{"formula": "amorphous Ga2O3", "case": "Ga atom (neighbours O at 1.81, 1.87, 1.90, 1.97 and 2.21 Å; nearest metal Ga at 2.81 Å; 4.44 Å from the defect) at an O vacancy (charge +1; the missing O was bonded to 3 Ga; nearest metals Ga at 1.7 Å, Ga at 2.3 Å, Ga at 3.1 Å, Ga at 3.3 Å and Ga at 3.6 Å)", "xc": "LAK on r2SCAN geometries", "remark": "not checked against measurements; a learned potential made the glass; the isotropic part lacks core polarization; this form is never the stable one in HSE06", "isotropic hyperfine coupling a_iso of gallium-69 [MHz]": 51.5, "⁶⁹Ga principal HFCC (smallest in magnitude) [MHz]": 50.4, "intermediate-magnitude principal value of the ⁶⁹Ga hyperfine tensor [MHz]": 51.4, "gallium-69 principal hyperfine parameter A of largest magnitude [MHz]": 52.7}